DFT results

Within r2SCAN, Pt8Ge (space group I4/mmm) is found to have an elastic shear modulus of 49 GPa and a modulus of elasticity of 139 GPa.

Within PBEsol, Sn$_2$Fe$_3$Ge (space group P6/mmm, no. 191) is found to have a magnetic moment of 0.0 Bohr magnetons per atom.

Within r2SCAN, MoTiSb (space group I4/mmm, no. 139) (remark: the magnetic order is undecided) is found to have a maximum local moment m$_{max}$ of 0.32 Bohr magnetons, a net magnetization of 0.00 T, a magnitude of the spin polarisation P at the Fermi energy of 0.00 % and an E(lowest non-FM order) − E(FM) of 0.0 meV per magnetic atom.

Within r2SCAN, the (114) surface plane of Au$_7$Cu (space group I4/mmm, no. 139) is found to have an electron work function of 5.1 eV.

Ba6Sr4La2Cu3O6N6 (space group Fmmm) was studied in PBEsol, where its mean atomic volume equals 19 Å3/atom.

Within r2SCAN, Ti2CO (space group Fd-3m) is found to have a crystallographic density D$_x$ of 5.14 g cm⁻³, a decomposition energy (negative if stable) of -11 meV/atom, a cohesive energy per atom of 6.91 eV atom⁻¹ and a Fermi-level density of states of 0.34 per eV per atom.

Within HSE06, LaNaSiO$_4$ (space group Pnma, no. 62) is found to have an enthalpy of formation of -3.0 eV atom⁻¹.

Within the study of doping limits (r2SCAN+rVV10, against HSE06's band edges), Ga8Se9 (space group P3m1) is found to have a p-type doping limit above the VBM of 0.06 eV and an E$_C$ − E$_F$ at the n-type doping limit of 0.03 eV.

Within band alignment in G0W0 (on r2SCAN's bands), the (10-14) surface of smithsonite (ZnCO3) (space group R-3c) is found to have an IP (G0W0, most stable surface) of 9.07 eV and an E$_{vac}$ − E$_{CBM}$ (G0W0, most stable face) of 2.11 eV.

Within r2SCAN, Mn5Ge3 (space group P63/mcm) is found to have a magnetic moment of 1.9 Bohr magnetons per atom. In experiments on it, the saturation moment per atom is 1.56 μB (hexagonal Mn5Si3 (D8_8) type, earlier measurement).

Within r2SCAN, Fe$_5$Ti$_4$Sb$_4$ (space group P-43m, no. 215) is found to have a mean atomic volume of 17 Å3/atom.

MgBa$_{35}$O$_{36}$ (space group P3m1, no. 156) was studied in r2SCAN0, where its mean atomic volume equals 20 Å3/atom.

Within LDA, Mg$_9$Sc$_9$KB$_{30}$ (space group P31m, no. 157) is found to have a mean atomic volume of 12 Å3/atom.

Ga$_2$Mo$_6$Ta$_3$Mg$_4$C$_6$ (space group C2/m, no. 12) was studied in r2SCAN, where its bulk elastic modulus equals 140 GPa.

The (0001) surface of Ti2Hg4N (space group P-3m1) was studied in r2SCAN, where its E$_{surf}$ equals 0.3 J/m².

Within r2SCAN, Ta$_4$Si$_3$O$_{16}$ (space group I-43m, no. 217) is found to have a bulk elastic modulus of 149 GPa.

Within r2SCAN, Pt$_4$Cu$_3$CaO$_{12}$ (space group Im-3, no. 204) is found to have a maximum local moment m$_{max}$ of 0.61 Bohr magnetons, a net magnetization of 0.00 T and an E(lowest non-FM order) − E(FM) of -8 meV per magnetic atom.

Within DD-RSH-CAM, as a correction to r2SCAN, the (11-20) surface plane of β-Ge$_3$N$_4$ (space group P6$_3$/m, no. 176) is found to have a DD-RSH-CAM ionization energy (IE) of the lowest-energy facet of 7.51 eV and a depth of the DD-RSH-CAM conduction band minimum below the vacuum level of 3.05 eV.

The (11-1) surface of RhBi2 (space group P21/c) was studied in r2SCAN, where its E$_{surf}$ equals 0.8 J/m².

Within r2SCAN, the (0001) surface of Co12Ir23Zn13 (space group P3m1) (slab: large) is found to have a r²SCAN adsorption energy of N of -1.06 eV, a r²SCAN adsorption energy of O of -0.21 eV and a r2SCAN-calculated ΔΔE_ads(N − O) of -0.84 eV.

Tm2RuAl (space group P4/mmm) was studied in r2SCAN (remark: 4f moments left out), where its magnetic moment equals 0.0 Bohr magnetons per atom.

Within r2SCAN, Ni$_3$Li$_5$N$_3$ (space group P-62m, no. 189) is found to have a bulk elastic modulus of 83 GPa.

Within PBEsol, Na$_3$SbO$_4$ (space group P2/c, no. 13) is found to have a magnetic moment of 0.0 Bohr magnetons per atom.

Within r2SCAN, the neutral N vacancy (V$_{N}$) in Ta$_2$Zr$_7$N$_9$ (space group Fm-3m, no. 225) is found to have a change in net magnetic moment per vacancy of 0.00 Bohr magnetons.

Ag$_2$Sr$_2$SeSF$_2$ (space group P4/nmm, no. 129) was studied in r2SCAN+rVV10, where its computed smallest direct band-gap energy E$_g$,dir equals 1.44 eV.

ZnSnBi2 (space group I-42d) was studied in r2SCAN+rVV10, where its elastic shear modulus equals 19.2 GPa and its modulus of elasticity equals 50 GPa.

Hf$_3$Li$_2$N$_4$ (space group P6$_3$mc, no. 186) was studied in r2SCAN, where its bulk elastic modulus equals 180 GPa.

ScFe$_4$Mn$_4$Y$_3$O$_{16}$ (space group P1, no. 1) was studied in r2SCAN, where its mean atomic volume equals 12 Å3/atom.

Within r2SCAN, the (10-17) surface plane of Sn$_5$Ga$_3$Co$_8$Ta$_8$Li$_3$ (space group R3m, no. 160) (treated as non-magnetic) (remark: may be polar) is found to have an E$_{surf}$ of 2.3 J/m².

ReNaN$_2$ (space group P6$_3$/mmc, no. 194) was studied in r2SCAN+rVV10, where its enthalpy of formation equals -0.6 eV atom⁻¹.

Within r2SCAN, SnZnNa$_2$O$_4$ (space group Pc, no. 7) is found to have an enthalpy of formation of -1.7 eV atom⁻¹.

Within r2SCAN+rVV10, Ni$_2$Bi$_2$La$_3$O$_4$ (space group I4/mmm, no. 139) is found to have a mean atomic volume of 19 Å3/atom.